Crystal & Space group & Case & Theory & Remark & Result \\
\hline
hexagonal Pd$_{5}$Co & P$\bar{6}$m2 & under biaxial strain of -0.8% in the (0001) plane & vdW-DF & - & mean density of states in a window of roughly ±0.2 eV centred on E$_{F}$ 1.412 states/eV per atom; DOS spin polarization near E$_{F}$ -32.95 %; maximum atom-resolved spin moment 1.978 μ_B \\
TiMnIrCu & P42/mmc & - & PBEsol & - & mean density of states in a window of roughly ±0.2 eV centred on E$_{F}$ 0.660 states/eV per atom; DOS spin polarization near E$_{F}$ -35.36 %; arithmetic mean of the Voigt and Reuss shear moduli 88.92 GPa; modulus of elasticity (Hill average) 230.6 GPa; second-order elastic constant C$_{11}$ 239.9 GPa; second-order elastic constant C$_{12}$ 134.0 GPa \\
InGa2AuP4 & P-42m & - & r2SCAN & - & mean density of states in a window of roughly ±0.2 eV centred on E$_{F}$ 0.409 states/eV per atom \\
tetragonal CuCd$_{5}$ & P4/mmm & - & SCAN+rVV10 & doubtful: the k-mesh, or the interpolation on it, may be too coarse & mean density of states in a window of roughly ±0.2 eV centred on E$_{F}$ 0.358 states/eV per atom \\
hexagonal hafnium nitride (HfN) & P$\bar{6}$2m & ε$_{biax}$ = +3% in the (0001) plane, all other strains zero & LDA & - & mean density of states in a window of roughly ±0.2 eV centred on E$_{F}$ 0.663 states/eV per atom \\
CO2 & Fm-3m & - & WC & - & mean density of states in a window of roughly ±0.2 eV centred on E$_{F}$ 0.677 states/eV per atom; ⟨v$_{F}$⟩ 3.963 10⁵ m/s \\
A15 V3Pd & Pm-3n & +1.2% shear strain between [110] and [001] & vdW-DF2 & - & mean density of states in a window of roughly ±0.2 eV centred on E$_{F}$ 1.644 states/eV per atom \\
hexagonal MoWHg$_{2}$N$_{4}$ & P$\bar{6}$m2 & - & HSE06 & - & mean density of states in a window of roughly ±0.2 eV centred on E$_{F}$ 0.265 states/eV per atom \\